Computed values

Q: What does r²SCAN on r²SCAN+rVV10 geometries give for a Cl atom (in Cl4Ta; bonded to Ta, and to In of the surface) of reacted TaCl5 (split into Cl4Ta (on In and O) and Cl (on Ga)) on amorphous InGaZnO<sub>4</sub> surface with OH at an areal density of 6.9 nm⁻² (coverage 0.86 per nm²) (remark: one small patch, and a learned potential made the glass; the surface is metastable, as it has a lower form; other products may be lower)?
A: The Bader charge of Cl (ground state) is -0.63 e, the Bader charge of Cl (with the core hole, counting its charge) is 0.04 e and the adsorbate's gain of Bader electrons with the core hole (which overstates the charge transfer) is 0.21.

Q: What does transition-state theory on optB88-vdW//r²SCAN+rVV10 give for tricarbonyl(cycloheptatriene)molybdenum adsorbed on a full inhibitor layer of trimethoxy(propyl)silane (bound by Si(nPr)(OMe)3 + H* → SiC5H13O2* + CH4O; 2.8 per nm²), less one molecule per cell, on a-SiO<sub>2</sub> slab with 4.1 surface OH per nm² (1.45 nm² cell) (remark: not checked against measurements; one patch of a glass that a learned potential made; the slab has a lower form; with estimated vibrations)?
A: The Arrhenius activation energy of molecular desorption (250 °C) is 1.12 eV, the log10 of the rate constant of molecular desorption in s⁻¹ (150 °C) is 4.6, the log10 of the rate constant of molecular desorption in s⁻¹ (250 °C) is 7.2 and the log10 of the rate constant of molecular desorption in s⁻¹ (350 °C) is 8.9.